beta-N4Si3 (P6_3/m, No. 176), substitutional cerium on the silicon site by DD-RSH-CAM (remark: this charge state isn't settled) -> Ce–N nearest-neighbour bond length for charge -2 2.26 Å, displacement of Ce from the lattice site in charge state -2 2.26 Å